Simulation summary

At the r2SCAN level, TlTaF6 (space group R-3, No. 148) shows a mean atomic volume of 16.3 Å^3/atom.